crystal; system; functional; remark; result
OH-terminated α-cristobalite SiO2(101) bearing 4.9 single Si–OH groups per square nanometer; "N atom (in C6H17HfN2; bonded to 2 C and Hf; one of 2 alike) of the adsorbed product of the step O-Hf(NEtMe)3* + H2 → O-HfH(NEtMe)2* + HNEtMe (earlier: Hf(NEtMe)4 binds at O-H and loses NEtMe as HNEtMe), surface coverage 0.61 nm⁻²"; HSE06 ΔSCF on r2SCAN+rVV10 geometries; "its lab check passed, but had no case like this; the product may have lower forms"; EB(N 1s) (adsorbate-free surface E_vac = 0, calibrated to one experimental line) 402.86 eV
cation–anion codoped Pca2₁ ZrO2 (Gd on 3.12% of cation sites, F on 1.56% of anion sites); relaxed lattice parameters and positions (zero stress), one Zr31GdO63F SQS, no configurational averaging; r2SCAN+rVV10; -; "effective CN of Gd 6.9; mean bond length around Gd 2.280 Å; effective CN of Zr 6.7; mean bond length around Zr 2.147 Å; effective CN of O 3.4; mean bond length around O 2.148 Å"
interstitial O in amorphous In-Ga-Zn oxide (In:Ga:Zn = 2:1:1); at a site where it rests at charge 0 as a peroxide ion, with O bonded to In at 2.19 Å, In at 2.19 Å, and O bonded to Zn at 1.94 Å, Zn at 2.04 Å, Fermi level at the conduction band minimum, against ½O2; HSE06 (relaxed in HSE06); "a learned potential made the glass; not checked against measurements, and a related check on crystals missed; one site in one model"; "formation energy of the defect in the 0 charge state 0.84 eV; formation energy of the defect in the -1 charge state 0.22 eV; formation energy of the defect in the -2 charge state -1.08 eV"
extra H atom at an interstitial site near the amorphous HfO2/amorphous SiO2 interface; host a-HfO2, depth from interface 2: 4.0 Å, bonded neighbors: 1 O at q = +1, 3 Hf at q = -1; TASK; "one site in one model; a metastable level in HSE06; the H stays a proton, with its electrons on the stack's own atoms; not converged with the cell's size; its depth differs with its charge; the same calculation in HSE06 missed its lab check"; ε(0/-1) − E_VBM, a-HfO2 2.27 eV